We ran r2SCAN on HSE06 geometries on the F_O-Lu_Hf complex in monoclinic HfO2 (charge -1, spin 1/2, on the O site with 3 Hf at a mean 2.08 Å, about C1 symmetry, nucleus: Hf with 7 O at 2.04 to 2.26 Å, 5.65 Å from the atom with the most spin) (remark: hardly checked against measurements for such a metal; the orbital term is left out, and may be large; the isotropic part lacks core polarization) and found that its ¹⁷⁷Hf Fermi contact hyperfine interaction is 16.0 MHz and its ¹⁷⁷Hf anisotropic hyperfine parameter b (A∥ = a + 2b) is -0.43 MHz.